Compound, Case, Functional, Remark, Result
reaction Co(Cp)* + H* → Co* + CpH* on Al/Co-terminated CoAl(110), -, harmonic transition-state theory on RPBE//rev-vdW-DF2, "may include the slab's own magnetism; the saddle is only one stage's, and another may be higher; the barrier may be too low, as DFT didn't follow the whole path; DFT didn't follow the whole path", log10 of the forward reaction rate per site in s⁻¹ at unit coverages and 200 °C -11.0; log10 of the forward reaction rate per site in s⁻¹ at unit coverages and 300 °C -7.0; log10 of the forward reaction rate per site in s⁻¹ at unit coverages and 400 °C -4.1
an isolated pair of neutral K and Re atoms, "lowest electronic state found, head-on collision, by centre-of-mass energy", scalar-relativistic Hartree-Fock, "not checked against measurements; lacks spin-orbit coupling, which matters here", distance of closest approach at 3 eV 2.354 Å; distance of closest approach at 10 eV 1.778 Å; distance of closest approach at 30 eV 1.427 Å; distance of closest approach at 100 eV 1.098 Å
corundum (Al2O3), "interstitial nickel (Ni_i), isotropic average, defect density 1e20 cm-3, +2 charge state, 2 unpaired spins, electron-phonon scattering not included", HSE06 (partly with r2SCAN force constants) + T-matrix and Boltzmann transport, the same calculation in r2SCAN missed its lab check on dopants that give free carriers; the defect's scattering is probably a little low; leaves out scattering by the defect's spin or reorientation, κ_lat(200 K) 49.1 W/(m·K); κ_lat(400 K) 21.4 W/(m·K); κ_lat(600 K) 14.5 W/(m·K)
amorphous InGaZnO4 generated with a cooling rate of 270 K/ps, "O atom (bonded to 2 Ga and 1 Zn; 3.38 Å from the defect) at interstitial H (charge +1; as a hydroxyl; nearest metals Zn at 2.3 Å, Zn at 2.4 Å, Ga at 2.5 Å, Ga at 2.8 Å and In at 3.2 Å)", LAK on r2SCAN geometries, such values missed their lab check; a learned potential made the glass, ¹⁷O NMR quadrupolar coupling parameter C_Q 5.22 MHz
gaseous ScCl2(SMe), name: dichloro(methanethiolato)scandium, binary-encounter-Bethe (BEB) theory on Hartree-Fock orbitals with an ωB97M-V threshold, not checked against measurements; Hartree-Fock's electronic state may differ from DFT's, total cross section for ionization by electron impact at 70 eV 15.8 Å²; total cross section for ionization by electron impact at 100 eV 15.1 Å²; total cross section for ionization by electron impact at 200 eV 11.7 Å²; total cross section for ionization by electron impact at 500 eV 6.71 Å²; total cross section for ionization by electron impact at 1000 eV 4.04 Å²
gas-phase dissociative electron attachment e⁻ + ZrMe(OMe) → ZrMe + OCH3⁻, -, CCSD(T)//ωB97X-D3(BJ), not checked against measurements; a ground state's spin is unsure; spin-contaminated, thermochemical reaction threshold ΔE(0 K) 3.44 eV
gaseous PtI2, name: platinum diiodide, ωB97M-V//ωB97X-D3(BJ), the ion may have a lower form, cation relaxation energy (E_relaxed − E_neutral geometry) -0.24 eV
Si-I, "selenium–selenium complex (Se_Si–Se_Si), spin-polarized, total moment 1 μB at charge state +1 and 0 μB at charge state 0", DD-r2SCAN, such values missed their lab check, "Eem for electron capture at q = +1 (vertical, if radiative) 0.18 eV; vertical optical ionization energy, electron to the conduction band, initial charge state 0 0.21 eV; vertical emission energy for radiative capture of a hole by the defect in charge state 0 0.93 eV; E_opt (vertical), hole photoionization to the valence band from charge +1 0.97 eV"